{"compound": "CaSrTi2O6", "space_group": "Pmm2", "method": "PBE", "ΔEf [eV per atom]": -3.12}
{"compound": "Au4C3", "space_group": "R-3m", "method": "PBE+D3", "ΔEf [eV per atom]": 1.61}
{"compound": "Ta2NbCN2", "space_group": "Imm2", "method": "PBE", "ΔEf [eV per atom]": -0.89}
{"compound": "orthorhombic MgSiN2", "space_group": "Pna21", "method": "PET-OMat-S+D3(BJ) (machine-learned potential)", "ΔEf [eV per atom]": -1.36}
{"compound": "LuOBiS2", "space_group": "P4/nmm", "method": "PBE", "remark": "doubtful: it includes the strain energy of another functional's geometry", "ΔEf [eV per atom]": -1.63}
{"compound": "Sn2ZnSeTe2", "space_group": "P-3m1", "method": "PBE", "ΔEf [eV per atom]": -0.28}
{"compound": "PtCo3GeSi3", "space_group": "Pm", "method": "PBE", "remark": "doubtful: it includes the strain energy of another functional's geometry", "ΔEf [eV per atom]": -0.46}
{"compound": "BaFe2P2Br2", "space_group": "C2/m", "method": "r2SCAN", "remark": "doubtful: it includes the strain energy of another functional's geometry", "ΔEf [eV per atom]": -0.55}
{"compound": "epsilon-Fe3Ge", "method": "PBE", "ΔEf [eV per atom]": -0.09}
{"compound": "NiCu2", "space_group": "Fm-3m", "method": "LDA", "ΔEf [eV per atom]": 0.49}
{"compound": "TiMoVN3", "space_group": "Imm2", "method": "AM05", "ΔEf [eV per atom]": -1.25}
{"compound": "HfTiTa2Si8", "space_group": "Pm", "method": "r2SCAN", "ΔEf [eV per atom]": -0.39}
{"compound": "Co3InO6", "space_group": "R3", "method": "WC", "remark": "doubtful: it includes the strain energy of another functional's geometry", "ΔEf [eV per atom]": -1.15}
{"compound": "Pb3La3TlGa2", "space_group": "P3", "method": "PET-OMAD-S (machine-learned potential)", "ΔEf [eV per atom]": -0.49}
{"compound": "Ni2SSe", "space_group": "P4mm", "method": "r2SCAN", "remark": "doubtful: it includes the strain energy of another functional's geometry", "ΔEf [eV per atom]": -0.29}
{"compound": "HTiS2", "space_group": "Cmcm", "method": "PBEsol", "ΔEf [eV per atom]": -0.98}